Computed values

Q: What does r2SCAN give for tetragonal In-Sn compound In3Sn (I4/mmm)?
A: The average volume per atom is 26.6 Å³ per atom.

Q: What does r2SCAN give for orthorhombic La-Au-Sn compound La4AuSn8 (Pmm2)?
A: The average volume per atom is 29.1 Å³ per atom.